When the reaction Ru(cymene)(tmm)* → Ru(cymene)* + tmm* on Ru(0001) precovered with 7.5 O per nm² (1.59 nm² cell, cymene: p-cymene, tmm: trimethylenemethane) is calculated with r2SCAN+rVV10//rev-vdW-DF2 (remark: the same calculation in rev-vdW-DF2 missed its lab check on clean surfaces' barriers; only an estimate, as no saddle converged), the forward activation barrier from the adsorbed reactant is 0.24 eV.
We ran rev-vdW-DF2 on the reaction Mo(CH2CHCH2)Cp(CO)2* → Mo(CH2CHCH2)(CO)2* + (Cp)* on Mo(110) precovered with 4.6 O per nm² (lateral cell area: 1.75 nm²) (remark: this method missed its lab check on clean surfaces' barriers; the barrier may be too high, as the path starts above the reactants' lowest state; DFT didn't follow the whole path) and found that its forward activation barrier from the adsorbed reactant is 2.22 eV.
When the reaction Ir(C2H4)2(acac)* → Ir(C2H4)2* + acac* on Ir(211) precovered with 6.6 CH3 per nm² (1.82 nm² cell, acac: acetylacetonate) is calculated with r2SCAN+rVV10//rev-vdW-DF2 (remark: the same calculation in rev-vdW-DF2 missed its lab check on clean surfaces' barriers; the barrier may be far too high, as the path may not begin at the reactant's lowest pose; DFT didn't follow the whole path), the forward activation barrier from the adsorbed reactant is 0.45 eV.